LuGaF6 (No. 225) by r2SCAN => electron occupation of the 5d subshell per lutetium atom 0.9, lutetium 5d band centre (filled states only, valence band top at zero) -2.52 eV, electron occupation of the 4f subshell per lutetium atom 14, lutetium 4f band centre (filled states only, valence band top at zero) -0.29 eV, electron occupation of the 4s subshell per gallium atom 0.4, gallium 4s band centre (filled states only, valence band top at zero) -5.69 eV